First-principles data

r2SCAN with HSE06 band edges predicts that a S atom occupying a F lattice site (S_F) in RhF3 [R-3c, No. 167] has a 0–0 transition energy for hole capture starting from charge state -1 of 2.85 eV, a lattice relaxation energy for hole capture by the -1 charge state of 0.13 eV, a luminescence band maximum for radiative capture of a hole by the defect with charge -1 of 2.72 eV and a free-to-bound emission linewidth at room temperature (hole capture in charge state -1) of 0.19 eV.
r²SCAN gives a dilute Ir solute in NiPt3Si4 [P21/m] (remark: it replaces Ni) an enthalpy of solution at saturation of -0.08 eV and a volume change of 3.7 Å³ per solute atom.